Calculated properties

compound; symmetry; system; method; remark; result
hexagonal molybdenum phosphide (MoP); P-6m2, no. 187; suspended (11-20)-oriented film, 0.65 nm in thickness,, slab of 4 atomic layers, ordered O adlayer (5.6 atoms/nm²) on the top surface, 300 K, transport along [0001]; DFT (r2SCAN); "not checked against measurements; a lower magnetic state may have been missed; magnetic here, unlike the bulk, perhaps spuriously; functionals differ widely on its moments; very sensitive to the Fermi level; another spin state competes"; "ballistic Landauer conductance per width 3.36 G₀/nm; ballistic conductance normalised to cross-sectional area 0.402 ×10¹⁵ S/m²; ballistic conductance per unit area normalised by its bulk value 0.547; bulk-normalized conductivity (CRTA, same τ as bulk) 0.362; majority-spin fraction of the ballistic conductance 36 %; ballistic conductance ratio G/G_clean (same crystallographic direction) 0.690"
addition channel of the gas-phase CrO2Cl2 + NH3 reaction leading to CrO(NH2)(OH)Cl2; -; -; PBE0-D3(BJ)//ωB97X-D3(BJ); "not checked against measurements; spin-contaminated; hybrids probably favor this open-shell state too much"; H(products) − H(reactants) at 298 K 21.7 kJ mol⁻¹
Ge_Si defect near the interface between amorphous SiO2 and the amorphous InGaZnO4 beneath it; -; a-SiO2 side, 5.7 Å from interface 2, site with 4 O nearest neighbors; DFT (r2SCAN); "one site in one model; shallow levels aren't counted"; only stable charge state within the gap of amorphous InGaZnO4 0.00 e
interstitial H near the interface of Al2O3 on In0.5Ga0.5As(110); -; 0.2 Å into the amorphous Al2O3 from interface 2, the lower (110) face of In0.5Ga0.5As against Al2O3, bonded to 1 As at charge +1, bonded to 1 Al + 1 Ga at charge -1, Fermi level at the VBM of In0.5Ga0.5As, against H2 molecules; HISS; "one site in one model; includes a wider rearrangement of the stack; not checked against measurements"; ΔEf, charge state -1 0.81 eV
B on Si's site with added H near the interface of pseudomorphic Si0.75Ge0.25 on Si(001); -; within Si0.75Ge0.25, 0.7 Å from interface no. 1; hybrid DFT (HSE06); "one site in one model; not checked against measurements"; "E_bind(H) (relative to the isolated atom, εF at the VBM of Si0.75Ge0.25, positive if exothermic) 2.04 eV; H binding energy Eb (free-atom reference, positive if bound, EF at Si0.75Ge0.25 midgap) 1.59 eV; H binding energy Eb (free-atom reference, positive if bound, EF at the Si0.75Ge0.25 CBM) 1.13 eV"
rutile germanium dioxide; P4_2/mnm, no. 136; germanium-site ruthenium; DD-RSH-CAM; "less sure for a partly filled d or f shell; a charge may not be stable; the host's gap may be too wide"; "ε(+2/+1) − Ev 0.30 eV; Ec − ε(+2/+1) 4.89 eV"
half-monolayer (2×1) phase of O in triply coordinated sites on Mo(110); -; "N atom (in C9H17N2Zr; bonded to 2 C and Zr, and to Mo of the surface) of reacted ZrCp(NMe2)3 (split into C9H17N2Zr (on Mo and O) and C2H6N (on Mo)), adsorbed at an areal density of 0.89/nm²"; PBEsol ΔSCF on r2SCAN+rVV10 geometries; "not checked against measurements; other products may be lower"; core-level N 1s binding-energy shift (relative to N bonded to 2 C and Zr in gaseous ZrCp(NMe2)3, a mean over 3 such atoms, after adding the adsorbate-free surface's work function) 0.56 eV
a single Mg adatom on bare InAs(110); -; -; rev-vdW-DF2; "the same calculation in r2SCAN+rVV10 missed its lab check on barriers; the adatom is metastable, as it's lower once it enters or rearranges the surface"; "lowest hopping diffusion barrier 0.630 eV; hopping diffusion barrier along the second easiest direction 0.990 eV"
hydrolytic Si–Si scission of SiF3-Si(GeH3)3, a cluster model for SiGe, in water; -; competing associative path, not the lowest found, 3 extra explicit waters, pure water; PBE0-D3(BJ)/SMD//B3LYP-D4; this method missed its lab check; effective activation Gibbs energy at 25 °C (maximum rise above the lowest preceding minimum, reactants included) 75.8 kJ mol⁻¹
gallium zinc oxide (amorphous, 2 Ga per 1 Zn); -; "O atom (neighbours Ga at 1.86 Å (which has 4 O), Ga at 1.87 Å (4 O), Ga at 1.88 Å (4 O); 3.59 Å from the defect) at an O vacancy holding one H (charge +1; as H on metal; the missing O was bonded to 2 Ga and 1 Zn; nearest metals Zn at 1.7 Å, Ga at 1.8 Å, Ga at 3.1 Å, Ga at 3.3 Å and Ga at 3.3 Å)"; DFT (r2SCAN); "not checked against measurements; a learned potential made the glass; without the cell's charged background, about 0.2 eV higher per unit of positive charge; with the core hole its sign may differ"; "ΔEB(O 1s, initial state) with respect to the pristine-film O average 0.79 eV; O 1s BE shift (initial state only, same atom, defective minus pristine) -0.41 eV"
(110) facet of α-PdCl2; -; reaction Pd* + 2 Cl* + 2 CF3COOH(g) → Pd vacancy + Pd(CF3COO)2(g) + 2 HCl(g) at a top Pd atom (originally bonded to 4 Cl), 1.55 nm^2 surface supercell; RPBE//r2SCAN+rVV10; r2SCAN+rVV10 missed its lab check on which materials etch; total reaction energy per atom removed 2.34 eV
hydroxylated α-Al2O3(0001), with 5.1 terminal OH and 5.1 bridging OH per nm²; -; etch step *Al + *OH + HBr(g) → *Al-Br + H2O(g) (HBr turning OH into H2O), 1.37 nm² cell; transition-state theory on HSE06-D3(BJ)//r2SCAN+rVV10; "not checked against measurements; a barrierless path may exist; a higher saddle may lie on the way; other bonds change too; the products lie above the transition state; the saddle covers only a later part of the step"; "common logarithm of the barrier-crossing rate coefficient in s⁻¹ from the beginning of the reaction path at 25 °C 10.0; common logarithm of the barrier-crossing rate coefficient in s⁻¹ from the beginning of the reaction path at 250 °C 11.0; common logarithm of the barrier-crossing rate coefficient in s⁻¹ from the beginning of the reaction path at 600 °C 11.5"
fluorinated bixbyite Y2O3(111), with 3.1 bridging F per nm²; -; "S atom (in C2H5S; bonded to C, and to 3 Y of the surface) of reacted EtSH (split into C2H5S (on Y) and H (on O)), coverage 0.52 per nm²"; r2SCAN ΔSCF on r2SCAN+rVV10 geometries; "not checked against measurements; other products may be lower"; "S 2p3/2 core-electron binding energy shift (ΔCEBE) relative to S bonded to H and C in the free ethanethiol molecule -3.06 eV; initial-state part of the S 2p3/2 shift (relative to S bonded to H and C in gaseous EtSH) -1.08 eV; final-state (screening) part of the S 2p3/2 shift (relative to S bonded to H and C in gaseous EtSH) -1.98 eV"
Cl-covered Si(001)-2×1; -; "reaction P(SiH3)3(g) + Cl* → P(SiH3)2* + SiH3Cl(g) (exchange with a surface group; the two bonds swap partners) at a surface Si atom, 2.36 nm² cell"; RPBE//r2SCAN+rVV10; not checked against measurements; "forward barrier from the adsorbed state 2.72 eV; relative energy of the TS (separated reactants = 0) 2.93 eV; Ea,rev (from adsorbed products) 0.68 eV"
hydroxylated wurtzite ZnO(0001), with 5.6 bridging OH per nm²; -; "band of the antisymmetric Si-C stretch of CH3 bonded to Si (mixed with the rock of CH3 bonded to Si; 2 modes per cell) at the reacting site after the step O-H* + SiMe3(NMe2) → O-SiMe3* + HNMe2, 1.1 nm² cell"; DFT-PBEsol; "the slab has an unscreened polarization field; the product may have lower forms"; d_avg of the bonds involved in the stretching mode 1.884 angstrom
reaction NH3* + O* → NH2* + OH* on Mo/Si-terminated tetragonal MoSi2(110); -; -; optB88-vdW//rev-vdW-DF2; the same calculation in rev-vdW-DF2 missed its lab check; transition-state energy relative to the separately adsorbed reactants 1.01 eV
O vacancy in the near-interface region of amorphous SiO2 on a single MoS2 layer; -; a-SiO2 side, 5.1 Å from interface 1, site with 2 Si nearest neighbors; HISS; "one site in one model; not converged with the cell's size; the same calculation in HSE06 missed its lab check"; defect effective U parameter centered on charge state +1 -1.22 eV
clean (010)-oriented NiSi surface (Pnma convention, b shorter than a and c); -; C atom (bonded to 3 H and B, and to Si of the surface) of intact adsorbed BMe3, adsorbed at an areal density of 0.89/nm²; PBEsol ΔSCF on r2SCAN+rVV10 geometries; "not checked against measurements; the thin slab distorts; the surface is metastable, as it has a lower form"; core-level C 1s binding-energy shift (relative to C bonded to 3 H and B in gaseous BMe3, after adding the adsorbate-free surface's work function) -0.79 eV
second transition state in the aqueous cleavage of the Ge-O bond of Ge(OH)3-OSiH3 (a cluster model of SiGe's oxide) by water; -; "4 further explicit waters, in pure water, associative path; at this point: 2 H transfers"; ωB97M-V/SMD//B3LYP-D4; -; "Wiberg bond order between the central Ge and the leaving O 0.55; IAO atomic charge at the Ge centre 1.72 e; partial charge on the leaving oxygen from intrinsic atomic orbital analysis -0.99 e"
gaseous SbBr; -; name: antimony monobromide; binary-encounter-Bethe (BEB) theory on G0W0 levels//ωB97X-D3(BJ); not checked against measurements; "electron-impact ionization rate constant (Maxwellian EEDF, Te = 2 eV) 6.8e-16 m³/s; electron-impact ionization rate constant (Maxwellian EEDF, Te = 3 eV) 4.3e-15 m³/s; electron-impact ionization rate constant (Maxwellian EEDF, Te = 5 eV) 2.2e-14 m³/s; electron-impact ionization rate constant (Maxwellian EEDF, Te = 10 eV) 9.1e-14 m³/s"
single Ag atom adsorbed at an A-type, square-microfaceted step of Pd(111); -; -; r2SCAN+rVV10; "this method missed its lab check on barriers; the slab's magnetism may be an artefact"; "terrace migration energy for hopping, upper terrace 0.091 eV; hopping activation energy along the base of the step 0.295 eV; downhill hopping barrier across the step, from the upper edge 0.482 eV; ΔEES for the hopping mechanism, ETS(descent) − ETS(terrace) 0.439 eV; energy barrier for an adatom at the upper step edge to descend by exchange with a step-edge atom 0.627 eV; excess energy of the exchange-descent transition state over the terrace-diffusion transition state 0.584 eV"
a single Pd adatom on Al(111); -; -; r2SCAN+rVV10; -; "distance to the closest Al atom at the energetically most favorable site 2.38 angstrom; perpendicular height over the clean surface's highest atom, in the most favorable site 1.68 angstrom; abs(μ_spin) on the adatom (Hirshfeld, lowest site) 0.00 μ_B"
NH2/NH-terminated a-Si3N4 (4.3 NH2 nm⁻², 4.3 NH nm⁻²); -; "etch step (*N)2SiF2 + HF(g) + H2O(g) → (*N)SiF3 + *NH + H2O(g) (HF breaking the Si-N back bond, with H2O as the proton's relay; once the site has reacted with 1 HF), Si site with initial bond lengths Si-F 1.59, 1.61 Å and Si-N 1.73, 1.75 Å, breaking the 1.73 Å bond, 1.16 nm² cell"; rev-vdW-DF2//r2SCAN+rVV10; "not checked against measurements; a proton is already shared or passed in the adsorbed state; one patch of a glass that a learned potential made; one site of one small amorphous model; the surface is metastable, as it has a lower form"; energy of co-adsorption of both molecules prior to reaction (exothermic negative) -1.23 eV
second transition state in the aqueous oxidation of the Si-Si bond of SiH2-SiH2 in the ring SiH2(SiH2)4 (a cluster model of amorphous silicon) by peracetic acid; -; "3 further explicit waters, etchant at 1 mol/L, multistep oxidation; at this point: Si-O forms, Si-Si breaks, O-O breaks and H transfer"; ωB97M-V/SMD//B3LYP-D4; -; "Wiberg bond order between the central Si and the leaving Si 0.78; IAO atomic charge at the Si centre 0.50 e; partial charge on the leaving silicon from intrinsic atomic orbital analysis 0.20 e"
a-In–Ga–Zn–O with cation ratio In:Ga:Zn = 4:1:1; -; "In atom (bonded to 5 O; to 6 O without the defect; 2.89 Å from the defect) at an O vacancy holding one H (charge +1; as H on metal; the missing O was bonded to 3 In; nearest metals In at 2.1 Å, In at 2.2 Å, In at 2.9 Å, In at 3.7 Å and In at 3.7 Å)"; DFT (r2SCAN); "not checked against measurements; a learned potential made the glass; without the cell's charged background, about 0.2 eV higher per unit of positive charge; with the core hole its sign may differ"; "ΔEB(In 1s, initial state) with respect to the pristine-film In average 0.29 eV; In 1s BE shift (initial state only, same atom, defective minus pristine) 0.47 eV"
gaseous Zr(NEtMe)4; -; name: tetrakis(ethylmethylamido)zirconium (TEMAZ); binary-encounter-Bethe (BEB) theory on G0W0 levels//ωB97X-D3(BJ); not checked against measurements; "total electron ionization (EI) cross-section maximum 53.2 Å²; electron energy at the peak of the ionisation cross section 72 eV"
Si–Si bond scission by OH⁻ in water for the silicon model cluster Si(SiH3)(OH)2–SiH3; -; 6 additional explicit water molecules, 1 M etchant, associative mechanism; ωB97M-V/SMD//B3LYP-D4; this method missed its lab check; Gibbs free energy of the product complex relative to the separated reactants at 25 °C -138.0 kJ mol⁻¹
HF-induced Ge-Ge bond breaking in Ge(GeH3)(OH)2-GeH3 (a germanium cluster model) in water; -; 4 additional explicit water molecules, 1 M etchant, associative mechanism; B3LYP-D4/C-PCM; "this method missed its lab check; ωB97M-V's barriers for Ge and SiGe are far above those from measured etch rates"; G(top) − G(bottom) at 25 °C for the two points that set the ωB97M-V barrier 140.3 kJ mol⁻¹
HfO2(-111) (monoclinic, chlorinated surface, 9.2 Cl/nm²); -; reaction Hf(NH2)* + Cl* + NH3(g) → Hf(NH2)2* + HCl(g) at a top Hf atom (originally bonded to 4 O and 3 Cl), 1.31 nm^2 surface supercell; r2SCAN+rVV10; "not checked against measurements; a state may be metastable; includes the strain of a crowded layer; may include a rearrangement of the surface"; ligand-uptake reaction energy 0.17 eV
Si dangling bond back-bonded to three Si atoms near the Si2N2O/Si(001) interface; -; 1.0 Å into the Si from interface 2, total charge 0, reaction: Si• + HF → Si-F + H; DFT (r2SCAN); "one path at one site in one model; not checked against measurements"; E(separated products) − E(separated reactants) 0.50 eV
sulfur substituted for ruthenium at the coincidence interface of RuAl(110) and oxygen-terminated alpha-quartz SiO2(0001); -; solute occupying an Ru site 2.4 Å from the interface plane, one per 1.26 nm², surface cells matched 10:6, rotated by 0°, SiO2 strained 1.1% and -1%; DFT (r2SCAN); "not checked against measurements; an idealized interface, with no sites tried inside the SiO2; the partner has distorted; may not be fully relaxed; the host has moments that may be an artifact; the interface was relaxed in a higher electronic state"; solute binding energy relative to a substitutional site in bulk RuAl, negative if bound -2.73 eV
reactant-side complex (gas-phase ligand exchange, TaHBr4 + AlH3 → TaH2Br3 + AlH2Br); -; in the singlet electronic state; PW6B95-D3(BJ)//ωB97X-D3(BJ); not checked against measurements; H_rel (298 K, separated reactants as zero) -131.9 kJ mol⁻¹